Simulation summary

| compound | system | functional | formed Zn-P bond length in the final state (FS) [Å] | formed C-In bond length in the final state (FS) [Å] |
|---|---|---|---|---|
| mixed-dimer (2×4) reconstruction of clean InP(001) | reaction Zn(CH3)2(g) → ZnCH3* + CH3* (dissociative adsorption; ZnCH3 goes to the P atom and CH3 to the In atom) at the two atoms of one dimer (bare In and bare P), 2.77 nm² supercell | r2SCAN+rVV10 | 2.22 | 2.17 |